Computed values

[r2SCAN and r2SCAN+rVV10] CaAl2Si2-type Cd₂BaAs₂: high-frequency dielectric constant ε∞ = 11.7, phonon contribution to the static permittivity = 8.50, index of refraction (n) = 3.42, Δn = 0.245, electronic zero-frequency reflectivity R(0) = 0.300, αe = 25.4 Å³ per formula unit
[HSE06 hybrid DFT] MoTe₂O₇ [P2₁/c]: high-frequency dielectric constant ε∞ = 4.16, index of refraction (n) = 2.04, Δn = 0.120, electronic zero-frequency reflectivity R(0) = 0.117, αe = 18.4 Å³ per formula unit
[r2SCAN meta-GGA] WO₅Te [Cc]: high-frequency dielectric constant ε∞ = 5.07, phonon contribution to the static permittivity = 13.8, index of refraction (n) = 2.25, Δn = 0.208, electronic zero-frequency reflectivity R(0) = 0.148, αe = 13.6 Å³ per formula unit
[r2SCAN meta-GGA] HoNiBi [F-43m]: high-frequency dielectric constant ε∞ = 19.9, phonon contribution to the static permittivity = 2.86, index of refraction (n) = 4.46, Δn = 0.000, electronic zero-frequency reflectivity R(0) = 0.401, αe = 13.5 Å³ per formula unit
[r2SCAN meta-GGA] Sc2O2S [P63/mmc]: high-frequency dielectric constant ε∞ = 5.81, phonon contribution to the static permittivity = 10.9, index of refraction (n) = 2.41, Δn = 0.001, electronic zero-frequency reflectivity R(0) = 0.171, αe = 9.94 Å³ per formula unit
[HSE06 hybrid DFT] NbBa₃NaO₆ [R3̄c]: high-frequency dielectric constant ε∞ = 3.79, index of refraction (n) = 1.95, Δn = 0.065, electronic zero-frequency reflectivity R(0) = 0.103, αe = 21.0 Å³ per formula unit
[HSE06 hybrid DFT] Ga₄AsP₃ [P4̄3m]: high-frequency dielectric constant ε∞ = 9.32, index of refraction (n) = 3.05, Δn = 0.000, electronic zero-frequency reflectivity R(0) = 0.257, αe = 29.3 Å³ per formula unit
[HSE06 hybrid DFT] NaSmCoWO6 [P21]: high-frequency dielectric constant ε∞ = 4.32, index of refraction (n) = 2.08, Δn = 0.059, electronic zero-frequency reflectivity R(0) = 0.123, αe = 14.7 Å³ per formula unit
[r2SCAN and r2SCAN+rVV10] Se2F [P1]: high-frequency dielectric constant ε∞ = 7.23, phonon contribution to the static permittivity = 5.88, index of refraction (n) = 2.69, Δn = 1.419, electronic zero-frequency reflectivity R(0) = 0.210, αe = 10.7 Å³ per formula unit
[HSE06 hybrid DFT] InScMnF₆ [P312]: high-frequency dielectric constant ε∞ = 2.42, index of refraction (n) = 1.55, Δn = 0.010, electronic zero-frequency reflectivity R(0) = 0.047, αe = 12.0 Å³ per formula unit
[r2SCAN meta-GGA] Li₄CaB₂O₆ [Pnnm]: high-frequency dielectric constant ε∞ = 2.61, phonon contribution to the static permittivity = 6.49, index of refraction (n) = 1.62, Δn = 0.092, electronic zero-frequency reflectivity R(0) = 0.055, αe = 10.7 Å³ per formula unit
[HSE06 hybrid DFT] Mo₂KO₂Cl₇ [C2/c]: high-frequency dielectric constant ε∞ = 3.02, index of refraction (n) = 1.74, Δn = 0.161, electronic zero-frequency reflectivity R(0) = 0.073, αe = 28.7 Å³ per formula unit
[HSE06 hybrid DFT] Cd(OH)2 [Cm]: high-frequency dielectric constant ε∞ = 3.03, index of refraction (n) = 1.74, Δn = 0.023, electronic zero-frequency reflectivity R(0) = 0.073, αe = 4.81 Å³ per formula unit; vs measured: Cd(OH)2 (P-3m1): refractive index 1.802 (at 589 nm, in the basal plane)
[HSE06 hybrid DFT] V₄Ga₂O₉ [C2/c]: high-frequency dielectric constant ε∞ = 4.95, index of refraction (n) = 2.23, Δn = 0.097, electronic zero-frequency reflectivity R(0) = 0.144, αe = 20.4 Å³ per formula unit
[HSE06 hybrid DFT] Al₂GaBiO₆ [C2/c]: high-frequency dielectric constant ε∞ = 3.66, index of refraction (n) = 1.91, Δn = 0.159, electronic zero-frequency reflectivity R(0) = 0.098, αe = 14.1 Å³ per formula unit
[r2SCAN+U and HSE06] TaNiO₄ [I4₁md]: high-frequency dielectric constant ε∞ = 7.04, phonon contribution to the static permittivity = 22.3, index of refraction (n) = 2.65, Δn = 0.580, electronic zero-frequency reflectivity R(0) = 0.205, αe = 10.3 Å³ per formula unit